| crystal | case | theory | remark | result |
|---|---|---|---|---|
| atomic N coadsorbed with acetylacetonate on Ir(111) (acac preadsorbed at 3.1 per nm²) | 1.61 nm² cell, acac: acetylacetonate | rev-vdW-DF2 | the layer rearranges into a lower form than its reference; the search may have missed a lower arrangement of the layer | shortest bond from adsorbate N to surface Ir 1.93 Å |
| C at the Σ3 symmetric tilt GB (coherent twin, plane (112), axis [11̄0]) in bcc W | 1.36 at/nm² of solute | RPBE | the same calculation in r2SCAN missed its lab check | segregation energy from its most stable site in bulk W (negative if bound) (most stable site) -1.56 eV |